DFT results

- reaction (CH3)2NNH2* → N(CH3)2* + NH2* on Ru(0001) precovered with 1.9 (EtCp) per nm², 1.59 nm² of surface per periodic cell: r2SCAN+rVV10//rev-vdW-DF2 (remark: the same calculation in rev-vdW-DF2 missed its lab check on clean surfaces' barriers; the clean surface's cell may differ in width) energy of the transition state less that on the clean surface, both relative to the gas 0.63 eV
- surface reaction MoO2F2_ads → MoO2F_ads + F_ads on Mo(110) with 23.2 × 10¹⁴ cm⁻² of preadsorbed B, 1.12 nm² of surface per periodic cell: optB88-vdW//rev-vdW-DF2 (remark: the same calculation in rev-vdW-DF2 missed its lab check on clean surfaces' barriers; it binds differently on the clean surface) energy of the transition state less that on the clean surface, both relative to the gas 3.45 eV